Simulation summary

OFR2 run on NiTlS [C2/m] (remark: doubtful: it includes the strain energy of another functional's geometry) finished: formation energy = -0.33 eV per atom
PBEsol+D3(BJ) run on C₁₂H₃₀I₄N₂ [C2/m] (remark: doubtful) finished: electron effective mass = 2.26 electron masses
r²SCAN+D3(BJ) run on PdTe2Br6 [P-1], at 6 GPa finished: calculated band gap = 0.53 eV
SevenNet-l3i5+D3(BJ) (machine-learned potential) run on zirconium orthogermanate [I-4m2] finished: shear modulus (Hill average) = 48.29 GPa, Young's modulus (Hill average) = 132.2 GPa, elastic constant C11 = 276.5 GPa, elastic constant C12 = 95.22 GPa, elastic constant C13 = 134.2 GPa, elastic constant C33 = 238.7 GPa
DFT (r2SCAN) run on Pt₂CoAl₃ [P4/mmm] finished: density of states within about 0.2 eV of the Fermi level = 0.496 states/eV per atom
DFT (r2SCAN) run on Nb2TaMo6 [C2/m], -4.5% uniaxial strain along [100] finished: lattice constant a = 12.57 Å, lattice constant b = 4.560 Å, lattice constant c = 5.388 Å, density = 10.78 g/cm³, mean distance to the nearest neighbour = 2.635 Å, shortest distance from Mo to its first shell of neighbours = 2.631 Å
DFT (LDA) run on Hf4Zr2InBi2 [Amm2] finished: formation energy = -0.25 eV per atom
BEEF-vdW run on Sn₂PtSe₆ [P-3m1] (remark: without LO-TO splitting) finished: highest zone-center phonon = 247 cm⁻¹